DFT results

SnSrN2 (I-42d) was studied in DFT (r2SCAN), where its energy of formation equals -0.49 eV per atom. Within HSE06+D3, Sb7As5O18 (Pc) is found to have an energy of formation of -1.24 eV per atom. Within DFT (r2SCAN), LiAlSe2O6 (P3) is found to have an energy of formation of -1.67 eV per atom. Within r2SCAN+rVV10, CuAgLi2Te2 (Pmc21) is found to have an energy of formation of -0.58 eV per atom.